Computed values

intermediate in the aqueous cleavage of the Si-O bond of Si(OSiH3)2(CH3)-OSiH3 (a cluster model of a low-k organosilicate) by HF2⁻ with NH4⁺, 3 further explicit waters, etchant at 1 mol/L, its parts already together, associative path; at this point: adduct | B3LYP-D4/C-PCM | angle between the new bond and the bond to the leaving group: 175 degrees